Ni₃Al (trinickel aluminide) in Pm3̄m, no. 221, anti-site disordering, degree of long-range order 0.90 on a scale from 0 (random) to 1 (ordered), ferromagnetic initial guess
functional: DFT-PBEsol
remark: any ferromagnetism of this host is weak, and may not be real
density of states at the Fermi level: 0.95 states/(eV atom)
energy above the perfect crystal: 0.021 eV/atom

β-silicon nitride, antisite Si on the N sublattice paired with a Mg-for-Si substitution, nitrogen site having 3 silicon neighbours, mean distance 1.74 Å, excess of spin-up over spin-down worth 1 μB at charge -2 and 0 μB at charge -3
functional: DD-r²SCAN + one-dimensional multiphonon theory with HSE06 coupling
remark: the pair isn't bound at some charges; the repulsion is overstated; depends on where the coupling is taken; such values missed their lab check badly, and real capture can be far faster
direct multiphonon capture cross-section at 300 K (electron capture at charge -2): 7.4e-21 cm²

Si on C's site near the interface of nitrided SiO2 on the polar faces of 4H-SiC, 0.4 Å into the 4H-SiC from interface 2, the C face, (000-1), of 4H-SiC against nitrided SiO2, at a site bonded to 1 O + 3 Si
functional: DFT-HSE06
remark: one site in one model; one charge is only metastable; a charge may be bound only by the small cell; this method missed its lab check
vertical level above valence band of 4H-SiC (charge -2 to -1): 3.39 eV
relaxation energy after the vertical transition (charge -2 to -1): 0.59 eV
mass-weighted displacement ΔQ between the charge states (-1/-2): 1.7 amu^½ Å

wurtzite aluminum nitride in P6₃mc, no. 186, Zr-for-Al substitution paired with a Ti-for-Al substitution, ground-state configuration in each charge state
functional: DFT-HSE06
remark: the spin is unsure; not checked against measurements
change in formation energy at a hydrostatic volume change of -1.5% (charge -1, Fermi level at the valence band top): 280 meV
change in formation energy at a hydrostatic volume change of +1.5% (charge -1, Fermi level at the valence band top): -274 meV
change in formation energy at -2% biaxial strain in the (001) plane (charge -1, Fermi level at the valence band top): 1071 meV
change in formation energy at +2% biaxial strain in the (001) plane (charge -1, Fermi level at the valence band top): -1064 meV
change in formation energy at -1% strain under uniaxial stress along [100] in the most favourable orientation (charge -1, Fermi level at the valence band top): 180 meV
change in formation energy at +1% strain under uniaxial stress along [100] in the most favourable orientation (charge -1, Fermi level at the valence band top): -216 meV